1. In2AlN2As (Imm2), (100) surface, 5.5 Å film: r2SCAN+SOC specific surface energy 1.09 J/m2